First-principles data

When the (001) surface of ScZr2Fe [Pnma] (8.5 Å film) is calculated with PBEsol, the average DOS within approximately ±0.2 eV of the Fermi level is 1.409 states/eV per atom.

We ran r²SCAN+rVV10 on a (11-20) slab of Ti2CSb [R-3m] (film thickness 4.8 Å) and found that its average DOS within approximately ±0.2 eV of the Fermi level is 0.731 states/eV per atom.